We ran PBEsol on an atomically thin sheet of GeP and found that its ionization potential is 5.7 eV.

When MgCuSnGeO6 (R3) is calculated with SevenNet-l3i5 (machine-learned potential) (remark: without LO-TO splitting), the highest zone-center phonon is 599 cm-1.

We ran HSE06@PBE on NbTaAg2O6 (C2) and found that its calculated band gap is 3.1 eV.

We ran LDA on MoTiSeS (P3m1) (+0.75% uniaxial strain along [11-20]) and found that its density of states within about 0.2 eV of the Fermi level is 0.670 states/eV per atom, its mean Fermi velocity is 3.879 10⁵ m/s, its energy relative to the unstrained cell is 0.539 meV/atom and its uniaxial stress, positive in tension is 1.399 GPa.